DFT results

r2SCAN gives a neutral La monovacancy (next to 4 Ga and 4 Zn) in La-Zn-Ga compound La3Zn2Ga [Cmmm, #65] (24-atom cell) an avg. 1NN radial relaxation around the defect (+ outward, − inward) of 0.659 angstrom and a displacement d_max of the most displaced host atom of 1.099 angstrom. r2SCAN gives a neutral Al monovacancy in AlGa3P2Sb2 [Cmm2, #35] (32-atom cell) an avg. 1NN radial relaxation around the defect (+ outward, − inward) of -0.235 angstrom and a displacement d_max of the most displaced host atom of 0.480 angstrom. r2SCAN predicts that a neutral Si-on-Co antisite (6-fold site) in Zr4Co7Ge3Si3 [R3m] (34-atom cell) has an avg. 1NN radial relaxation around the defect (+ outward, − inward) of 0.076 angstrom and a displacement d_max of the most displaced host atom of 0.123 angstrom. r2SCAN gives a neutral Pt-on-Sn antisite in LuPtSn [P31m] (27-atom cell) (remark: doubtful: the result may have an error that comes from the set-up or the analysis) an avg. 1NN radial relaxation around the defect (+ outward, − inward) of 0.113 angstrom. r2SCAN gives a neutral Te monovacancy (4-fold site) in scandium silver telluride ScAgTe2 [R3m, #160] (28-atom cell) an avg. 1NN radial relaxation around the defect (+ outward, − inward) of -0.637 angstrom and a displacement d_max of the most displaced host atom of 2.716 angstrom. r2SCAN+D3(BJ) gives a neutral Se monovacancy (site 1 of 4) in Pt2TaS2Se4 [P3m1, #156] (36-atom cell) an avg. 1NN radial relaxation around the defect (+ outward, − inward) of 0.019 angstrom and a displacement d_max of the most displaced host atom of 0.073 angstrom. r2SCAN gives a neutral In-on-Ga antisite defect in GaIn3P2Sb2 [R3m, #160] (32-atom cell) an avg. 1NN radial relaxation around the defect (+ outward, − inward) of 0.120 angstrom and a displacement d_max of the most displaced host atom of 0.144 angstrom. r2SCAN gives a neutral Al-on-Si antisite defect (4-fold site) in yttrium nickel aluminum silicide Y2Ni4AlSi3 [P-4m2, #115] (30-atom cell) an avg. 1NN radial relaxation around the defect (+ outward, − inward) of 0.070 angstrom and a displacement d_max of the most displaced host atom of 0.070 angstrom.